With DD-PBE0 on HSE06 geometries, we obtain for Nb substituting for Zr adjacent to Cl substituting for O in monoclinic ZrO2 (charge +1, spin 1/2, on the O site with 3 Zr at a mean 2.09 Å, about C1 symmetry, nucleus: Zr with 7 O at 2.05 to 2.26 Å, 3.48 Å from the atom with the most spin) (remark: not checked against measurements) a quadrupole coupling eQVzz/h of ⁹¹Zr of -22.2 MHz.
Calculations on a B-on-N antisite defect in hexagonal BN (at the measured lattice, charge +1, spin 1/2, about C1 symmetry, nucleus: N with 3 B at 1.44 to 1.47 Å, 2.81 Å from the atom with the most spin) with HSE (remark: the state is in doubt) yield an isotropic ¹⁴N hyperfine coupling a of 9.02 MHz, an axial ¹⁴N hyperfine coupling b (A∥ = a + 2b) of 2.47 MHz, a quadrupole coupling eQVzz/h of ¹⁴N of -0.46 MHz, a field-gradient asymmetry η of 0.71, a net spin on the atom (in its Voronoi cell) of 0.036 electrons and a net s spin on the atom (in its PAW sphere) of 0.003 electrons.
With r²SCAN+rVV10 on r²SCAN geometries, we obtain for one impact of a neutral 25 eV Ne atom on Si(100)-(2×1), with one H on each dimer atom (incident along the normal, on a line that passes 1.92 Å from Si 1.2 Å below the top and 0.14 Å from Si 2.5 Å below the top, slab at 0 K, at the moment of the greatest force on the projectile) (remark: not checked against measurements; one trajectory, not a mean) a potential energy (relative to the slab at rest and the projectile far away) of 15.92 eV.
With r²SCAN, we obtain for an O atom (bonded to 2 Ga and 1 Zn; 2.64 Å from the defect) at interstitial H (charge +1; as a hydroxyl; nearest metals Ga at 2.4 Å, Zn at 2.5 Å, Zn at 2.6 Å, Ga at 2.7 Å and Ga at 3.0 Å) in gallium zinc oxide (amorphous, 2 Ga per 1 Zn) (remark: not checked against measurements; a learned potential made the glass; includes a lasting rearrangement of the glass; without the cell's charged background, about 0.2 eV higher per unit of positive charge; with the core hole its sign may differ) an initial-state O 1s binding-energy shift (relative to its element's mean in the defect-free film) of -0.04 eV and an initial-state O 1s binding-energy shift (relative to the same atom without the defect) of 0.17 eV.
Calculations on the band of the bend of CH bonded to two C and Hf (mixed with the C-C stretch of CH bonded to two C and Hf; the 3rd highest in wavenumber of 5 such; 2 modes per cell) at the reacting site before the step O-Hf(C5H5)(OH)2* + H2O → O-Hf(OH)3* + CpH (earlier: HfCp(NMe2)3 binds at O-H and loses NMe2 as HNMe2, then H2O replaces the grafted group's NMe2 with OH, releasing HNMe2 (twice)) on α-cristobalite SiO2(101) with 4.9 single silanols per nm² (1.6 nm² cell) with r²SCAN+rVV10 (remark: such values missed their lab check in r2SCAN+rVV10) yield a harmonic wavenumber (intensity-weighted mean) of 1032 cm-1 and a harmonic wavenumber with D in place of H of 785 cm-1.
With DD-PBE0 on HSE06 geometries, we obtain for Sb substituting for Y in C-type Y2O3 (charge +1, spin 1/2, on the Y site with 6 O at a mean 2.28 Å, about C3 symmetry, nucleus: Y with 6 O at 2.27 to 2.31 Å, 5.3 Å from the atom with the most spin, mean of 3 alike) (remark: this charge is never the stable one; the isotropic part lacks core polarization) an isotropic ⁸⁹Y hyperfine coupling a of -1.18 MHz and an axial ⁸⁹Y hyperfine coupling b (A∥ = a + 2b) of -0.05 MHz.
Calculations on the etch step (*Ge)2(*SiH)Ge• + ClF3(g) → (*Ge)2(*SiH)GeF + ClF2(g) (the dangling bond taking F from ClF3) on (100)-oriented Si0.5Ge0.5 with a 2×1 surface whose dimer atoms each carry one H (A_cell = 1.22 nm²) with r²SCAN+rVV10 (remark: its k-points omit Γ, so the gap may be too wide; one random arrangement of the alloy) yield a highest occupied level of the slab (before the step, relative to vacuum) of -4.99 eV and a lowest unoccupied level of the slab (before the step, relative to vacuum) of -4.10 eV.
With PBEsol on rescaled r²SCAN geometries, we obtain for the H-N interstitial pair in Nb in Im-3m, No. 229 (supercell: 108 sites, separation: 2.17 Å, shared host neighbors: 3, Nb neighbors: 4 for H, 6 for N) (remark: not checked against measurements; the interaction reaches far, so further shells and periodic images may matter) a binding energy (positive if they attract) of -0.423 eV.
With r²SCAN+rVV10//rev-vdW-DF2, we obtain for the reaction Zr(CH3O)(MeCp)2(CH3)(g) + 2 SiHCl3(g) + H2(g) → ZrSi2(s) + MeCpH(g) + cyclo[C(CH2)CHCHCHCH](g) + 1/2 C2H4(g) + HCHO(g) + 6 HCl(g) (MeCpH: 1-methylcyclopentadiene) (remark: this method missed its lab check, putting depositions too far uphill) an electronic reaction energy of 10.03 eV, a reaction free energy with each gas at 1 bar (200 °C) of 5.85 eV, a reaction free energy with each gas at 1 bar (300 °C) of 5.08 eV and a reaction free energy with each gas at 1 bar (400 °C) of 4.31 eV.
With r²SCAN ΔSCF on r²SCAN+rVV10 geometries, we obtain for a Cl atom (in Cl3Ti; bonded to Ti; one of 3 alike) of the adsorbed product of the step TiCl4 → TiCl3* + Cl* on clean GaAs(110) (at a coverage of 0.74/nm²) (remark: its lab check passed, but had no case like this; the product may have lower forms; less sure, as electrons probably drifted into a level that the hole pulls down) a core-level Cl 2p3/2 binding energy (from the vacuum level of the adsorbate-free surface, calibrated to one measured line) of 204.38 eV.
With r²SCAN, we obtain for a vacant O site adjacent to P substituting for Ge in hexagonal GeO2 (q = -1) (remark: the vacancy's electrons may be shared out unevenly) a Bader charge of O (one atom 3.0 Å from the defect's centre) of -1.25 e, a Bader charge of O (one atom 3.1 Å from the defect's centre) of -1.25 e, a Bader charge of Ge (one atom 3.1 Å from the defect's centre) of 1.90 e, a Bader charge of O (one atom 3.2 Å from the defect's centre) of -1.25 e, a Bader charge of Ge (one atom 3.8 Å from the defect's centre) of 2.47 e and a Bader charge of O (one atom 3.8 Å from the defect's centre) of -1.25 e.
Calculations on TiO(C6H5O)(OH)3²⁻ (aq) (square pyramidal, singlet, ligand bound by 1 phenolic O; ligand, in any protonation state: phenolate) with B3LYP-D4/C-PCM with 12 explicit outer waters yield a mean bond length from Ti to the ligand's phenolic O of 2.063 Å, a mean bond length from Ti to oxo of 1.680 Å, a mean bond length from Ti to hydroxide of 1.975 Å, a number of hydrogen bonds donated to the outer waters of 2 and a number of hydrogen bonds accepted from the outer waters of 9.
Calculations on ZnTe (space group F-43m) doped with Cl to 1.1×10²¹ cm⁻³ (6.25% substitution of Te) (neutral dopants in a periodic supercell, lattice constants fixed at the undoped r2SCAN+rVV10 values, without SOC) with HSE06 on r²SCAN geometries (remark: this method missed its lab check; the sampled k-points may miss some valleys) yield a rise of the absorption edge (undoped host with as many electrons in jellium) of 0.785 eV, an optical effective mass (undoped host with as many electrons in jellium) of 0.275 m_e and a unscreened plasma energy (undoped host with as many electrons in jellium) of 2.36 eV.
Calculations on the wet-etch step in which aqueous F⁻ breaks the Y-O bond of the Y2O3 cluster model Y(OH)F(H2O)-OY(OH)2(H2O) (3 added explicit waters, c(etchant) = 1 mol/L, via initial addition of the new group to the metal) with LC-ωPBE-D3(BJ)/SMD//B3LYP-D4 (remark: this method missed its lab check; the change with temperature is unreliable; rough, as its top isn't a saddle; the metal has fewer neighbors than in many solids, so may react far more easily than its film; the metal may hold too few waters; ωB97M-V's barriers on metals are below measured ones; forms with a further bridge, which can be much lower, were left out) yield a log10 of the Eyring rate per bond in s⁻¹ (80 °C, 1 mol/L of etchant) of 8.3.
With HISS, we obtain for C_O-H complex near the a-HfO2/a-InGa3Zn2O8 interface (0.1 Å into the a-HfO2 from interface 1) (remark: one site in one model; the glass itself may hold the carrier; the passivant doesn't stay bonded at the defect; includes a wider rearrangement of the stack; its depth differs with its charge; the same calculation in HSE06 missed its lab check) a transition level above valence band of amorphous InGa3Zn2O8 (+7/+5) of 3.52 eV.
Calculations on Sb on Si's site near the interface of SiO2 on Si0.75Ge0.25(001) strained to Si (1.7 Å from interface 1 in a-SiO2, coordinated by 4 O) with HSE (remark: one site in one model; shallow levels aren't counted; includes a wider rearrangement of the stack) yield a stable charge with the Fermi level at the VBM of Si0.75Ge0.25 of 1 e and a stable charge with the Fermi level at the CBM of Si0.75Ge0.25 of -1 e.